DFT results

Crystal; Space group; System; Functional; Result; experimental value
CaC2N2S2; C2/c; -; B3LYP; calculated minimum vertical band gap 5.115 eV; -
Y2TaN3O; Immm, #71; -; HISS; "calculated minimum vertical band gap 1.775 eV; hole conductivity effective mass (directional harmonic mean) 0.324 m0"; -
HfSi5N8; I-4, #82; under biaxial strain of +2% in the (001) plane; GW (G0W0@HSE06); calculated minimum vertical band gap 5.213 eV; -
PbBiAsS5; P-1, #2; -; DFT-HSE06; "calculated minimum vertical band gap 2.436 eV; shear modulus (VRH average) 14.49 GPa; E_VRH 33.83 GPa; Voigt-Reuss-Hill Poisson ratio ν_VRH 0.168; aggregate compressional wave velocity VP 2.673 km/s; transverse sound velocity vt of the polycrystalline aggregate 1.690 km/s"; -
CaAg2C2O6; P-3, #147; -; mBEEF; calculated minimum vertical band gap 3.596 eV; -
Na2ScBiSe2S2; P2/m, #10; ε_biax = +1.5% in the (001) plane, all other strains zero; vdW-DF-cx; calculated minimum vertical band gap 1.893 eV; -
InSeS; P21/c, #14; -; M06; calculated minimum vertical band gap 2.973 eV; -
Cd8SeS3Te4; Pm, #6; pressurized to 2 GPa; DFT-HSE06; calculated minimum vertical band gap 0.909 eV; -
C4H9PO4Te; Pc, #7; -; HSE06+D3; calculated minimum vertical band gap 4.225 eV; -
RuCu2O2F4; C2/m, #12; -; DFT-r2SCAN; calculated minimum vertical band gap 0.847 eV; -
Rb2Sn2AsBi; P3m1, #156; at the lattice parameters of Rb2Sn2SbBi; TASK; calculated minimum vertical band gap 0.534 eV; -
SrTiO3; I4/m, #87; under biaxial strain of +1% in the (001) plane; WC; calculated minimum vertical band gap 2.990 eV; unstrained SrTiO3 (cubic perovskite, Pm-3m): smallest direct gap = 3.75 eV (Γ-Γ)
Na3AsS4; Pmn21, #31; -; PBE0; calculated minimum vertical band gap 4.229 eV; -
WMoO6; P4/mmm, #123; -; DFT-r2SCAN; calculated minimum vertical band gap 0.567 eV; -
K2SrPbSn2O7; P3, #143; -; DFT-HSE06; "calculated minimum vertical band gap 4.328 eV; optical transition energy (median) 9.020 eV"; -
SnZnS2; P63mc; -; GW (G0W0@r2SCAN); calculated minimum vertical band gap 2.180 eV; -